According to ωB97M(2)//PBE0-D3(BJ), gaseous ReCl (remark: a ground state's spin is unsure) has an energy of the septet relative to the quintet of -7.2 kJ/mol.